DFT-PBEsol run on Pt₄HgCdB₂ (I4̄2m, no. 121) finished: net magnetic moment μ = 0.00 μB/atom
DFT (LDA) run on CoRhGe₂ (Pmn2₁, no. 31) finished: net magnetic moment μ = 0.00 μB/atom
DFT-PBEsol run on Ti₁₀Hg₂PbB₁₆ (P3m1, no. 156) finished: net magnetic moment μ = 0.00 μB/atom
DFT-r2SCAN run on SrGa₄O₇ (C2/c, no. 15) finished: net magnetic moment μ = 0.00 μB/atom
DFT-r2SCAN run on MnFe₄CoSb₄ (I4̄, no. 82) (remark: the magnetic order is undecided) finished: net magnetic moment μ = 1.76 μB/atom
DFT-r2SCAN run on Ni3Cd2Sn (Cm) finished: net magnetic moment μ = 0.00 μB/atom
DFT-r2SCAN run on AuTi15O32 (P-1) (remark: the magnetic order is undecided) finished: net magnetic moment μ = 0.02 μB/atom
DFT-r2SCAN run on Zr₃SiC₂N₂ (P6₃mc, no. 186) finished: net magnetic moment μ = 0.00 μB/atom
DFT-r2SCAN run on CaZn₇Co₁₅GaS₃₂ (R3m, no. 160) finished: net magnetic moment μ = 0.00 μB/atom
r2SCAN+U run on Cr₃Sb₅O₁₆ (C2/c, no. 15) finished: net magnetic moment μ = 0.00 μB/atom
r2SCAN+rVV10 run on TiTaO₄ (P2/m, no. 10) (remark: the magnetic order is undecided) finished: net magnetic moment μ = 0.17 μB/atom
r2SCAN+rVV10 run on GeSb₃Te₆ (R3̄m, no. 166) finished: net magnetic moment μ = 0.00 μB/atom